Simulation summary

compound & symmetry & case & method & remark & result \\
\hline
Ti2PtAl3 & P63/mmc & neutral Al_{Pt}, relative to the pure elements, supercell of 36 atoms & r2SCAN meta-GGA & doubtful & formation energy 2.31 eV \\
CaPbMo2O8 & I-4 & - & AM05 & - & calculated band-gap energy 2.78 eV \\